Compound; Theory; Remark; Migration barrier of the pair of substitutional Re and a vacancy on Ir sites (along [001]) [eV]; Migration barrier of the pair of substitutional Re and a vacancy on Ir sites (along [1-30]) [eV]; Migration barrier of the Re interstitial or interstitialcy (along [001]) [eV]
rhenium grain-boundary diffusion along the CSL Σ5 (310)[001] symmetric tilt boundary in face-centred cubic iridium; r²SCAN; this method missed its lab check; 1.79; 2.28; 0.80